Computed values

HSE06 run on Nb3Ag2(1 1 0) surface (space group I4/mmm, no. 139), slab thickness = 9.5 Å finished: calculated band gap = 0.00 eV
PBEsol run on La6PAs5(0 1 0) surface (space group C2/m, no. 12), slab thickness = 6.5 Å finished: calculated band gap = 0.00 eV
LDA run on RuOsTe4 (space group P2/m) finished: calculated band gap = 0.34 eV
LDA run on Y3RhPd2Sn3 (space group P-62m, no. 189) finished: calculated band gap = 0.00 eV
HSE06 run on Hg2Zn3Te5 (space group R3m) finished: calculated band gap = 0.94 eV
r2SCAN run on HfPdNiAl(10-10) surface (space group P-3m1, no. 164), slab thickness = 10.8 Å finished: calculated band gap = 0.00 eV
HSE06 run on Ga3NAsSb (space group Cm), (010) surface, 5.7 Å film finished: calculated band gap = 1.17 eV
LDA run on ordered In0.5Ga0.5S (space group I4/mcm, no. 140) finished: calculated band gap = 0.00 eV
HSE06 run on Zr4NS, slab model of the (110) surface, film thickness ca. 8 Å, Miller indices {100} in the underlying tetragonal lattice, Te substitution at the outermost S positions finished: calculated band gap = 0.00 eV
PBEsol run on CsGaP (space group Immm), (100) surface, 3.8 Å film finished: calculated band gap = 1.35 eV
HSE06+D3 run on Sb2ScBiSe3Te3 (space group Pm, no. 6) finished: calculated band gap = 1.04 eV
HSE06 run on RbMo3Se3 (space group P6_3/m, no. 176) finished: calculated band gap = 0.00 eV
HISS run on CsK2Br3 (space group Immm), (010) surface, 10.3 Å film finished: calculated band gap = 5.85 eV
HSE06 run on Co4Cu, (110) film, about 12 Å thick ({210} on the underlying cubic axes), with Ru for the outermost Co finished: calculated band gap = 0.00 eV
HSE06 run on Ba2Sr2Zn, slab model of the (001) surface, ~13 Å thick, indexed on the ordered crystal's axes finished: calculated band gap = 0.00 eV
HSE06 run on Pb3Zn2S5 (space group C2/m, no. 12) finished: calculated band gap = 1.38 eV